the reaction cyclo[CCCH2CH2CCHCH2CH]* + O* → cyclo[CCCH2CH2CCCH2CH]* + OH* on Ir(100) / optB88-vdW//rev-vdW-DF2 (remark: the same calculation in rev-vdW-DF2 missed its lab check) / E_TS − E_IS, with the reactants adsorbed separately as the initial state: 1.28 eV
the reaction RhF6* + Si* → RhF5* + SiF* on Rh(111) precovered with 9.9 Si per nm², 1.01 nm² cell / rev-vdW-DF2 (remark: this method missed its lab check on clean surfaces' barriers; an adsorbed state may be short-lived; it may split as it lands; the surface itself rearranges; only an estimate, as no saddle converged) / E_TS − E_IS, with the reactants adsorbed separately as the initial state: 0.67 eV